Simulation summary

Within GGA-PBEsol, the Ni impurity in a Σ7 [1̄11](321) symmetric tilt boundary of FCC Rh (solute concentration per unit boundary area: 1.23 nm⁻²) (remark: the same calculation in r2SCAN missed its lab check) is found to have a most negative segregation energy among the sites, from the most stable site in bulk Rh (negative = attractive) of -0.33 eV.